Within PBEsol on HSE06 geometries, Co on Ge's site in rutile GeO2 [P42/mnm] (charge -2, spin 3/2, about D2h symmetry, nucleus: Co with 6 O at 2.01 Å, part of the defect and with the most spin) (remark: transition-metal guests' couplings missed their lab check; the orbital term is left out, and may be large) is found to have an isotropic ⁵⁹Co hyperfine coupling a of -141 MHz and an axial ⁵⁹Co hyperfine coupling b (A∥ = a + 2b) of -37.2 MHz.
Within DFT-HSE06, a Co(Ti) center in anatase titanium dioxide (charge +2, spin 3/2, about C1 symmetry, nucleus: Co with 6 O at 1.76 to 1.93 Å, part of the defect and with the most spin) (remark: transition-metal guests' couplings missed their lab check; a lower, rearranged state exists; the orbital term is left out, and may be large) is found to have an isotropic ⁵⁹Co hyperfine coupling a of -75.0 MHz and an axial ⁵⁹Co hyperfine coupling b (A∥ = a + 2b) of -46.6 MHz.